First-principles data

With r2SCAN+rVV10, we obtain for a free-standing (110) film of 12 cation layers cut from polar orthorhombic (Pca21) ZrO2 (polar axis c, bare) (remark: this method missed its lab check) a change from the bulk in the spacing between cation layers 1 and 2 (counted from the surface, mean of both faces) of -17.0 %, a change from the bulk in the spacing between cation layers 2 and 3 (counted from the surface, mean of both faces) of 7.6 %, a change from the bulk in the spacing between cation layers 3 and 4 (counted from the surface, mean of both faces) of -4.6 %, a change from the bulk in the spacing between cation layers 4 and 5 (counted from the surface, mean of both faces) of 1.8 %, a change from the bulk in the spacing between cation layers 5 and 6 (counted from the surface, mean of both faces) of -1.1 % and a change from the bulk in the spacing between cation layers 6 and 7 (counted from the surface, mean of both faces) of 0.7 %. With r2SCAN+rVV10, we obtain for a free-standing (100) film of 8 cation layers cut from anatase (I41/amd) TiO2 (2×1 cell, with 7 HF taken up on each face per 72 Å² cell) (remark: not checked against measurements) a change from the bulk in the spacing between cation layers 1 and 2 (counted from the surface, mean of both faces) of 1.7 %, a change from the bulk in the spacing between cation layers 2 and 3 (counted from the surface, mean of both faces) of -1.4 %, a change from the bulk in the spacing between cation layers 3 and 4 (counted from the surface, mean of both faces) of 1.5 % and a change from the bulk in the spacing between cation layers 4 and 5 (counted from the surface, mean of both faces) of -1.3 %. Calculations on a free-standing HfO2 slab (parent phase: polar orthorhombic Pca21, orientation: (100), cation layers: 3) (without surface passivation, polar axis along [001]) with r2SCAN+rVV10 (remark: this method missed its lab check; it may have no barrier to the lower form; only metastable) yield a change from the bulk in the spacing between cation layers 1 and 2 (counted from the surface, mean of both faces) of -2.6 %. With r2SCAN+rVV10, we obtain for a free-standing Hf0.5Zr0.5O2 slab (parent phase: polar orthorhombic Pca21, orientation: (100), cation layers: 6) (polar c axis, alternating Hf and Zr planes, 2×1 supercell, clean surfaces) (remark: this method missed its lab check) a change from the bulk in the spacing between cation layers 1 and 2 (counted from the polarization's positive face) of 1.1 %, a change from the bulk in the spacing between cation layers 2 and 3 (counted from the polarization's positive face) of 0.9 %, a change from the bulk in the spacing between cation layers 3 and 4 (counted from the polarization's positive face) of 0.6 %, a change from the bulk in the spacing between cation layers 4 and 5 (counted from the polarization's positive face) of 0.8 % and a change from the bulk in the spacing between cation layers 5 and 6 (counted from the polarization's positive face) of -0.5 %.